Calculated properties

PET-OMAD-S (machine-learned potential) predicts that Pt8In2Bi in P4/mmm has a frequency of the lowest Γ-point optical mode (negative values denote imaginary frequencies) of 44.77 1/cm.
GFN1-xTB (tight binding) gives carbon in Fmmm (+2% axial strain in the [100] direction) a frequency of the lowest Γ-point optical mode (negative values denote imaginary frequencies) of 771.3 1/cm.